r²SCAN predicts that ZrTi2N4 (Fd-3m) has a magnetic moment of 0.00 μ_B/atom.